monoclinic HfO2 (P21/c), Ti on Hf's site next to interstitial N, net spin 0 μB at charge +1 and 1 μB at charge 0, in a metastable form at charge +1 by hybrid DFT (HSE06) (remark: one charge is never the lowest (negative U)) -> (+/0) thermodynamic transition level above the valence band edge 1.74 eV, (+/0) thermodynamic transition level below the conduction band edge 3.98 eV
(111)A-oriented GaAs with a clean 2×2 surface, reaction H2S(g) → SH* + H* (dissociative adsorption; SH goes to the Ga atom and H to the As atom) at two bonded surface atoms (bare Ga and bare As), 1.66 nm² surface cell by rev-vdW-DF2//r2SCAN+rVV10 (remark: r2SCAN+rVV10 missed its lab check on barriers) -> transition-state energy relative to the adsorbed state 0.66 eV, relative energy of the transition state (zero = separated reactants) 0.30 eV, activation energy for the back reaction 0.75 eV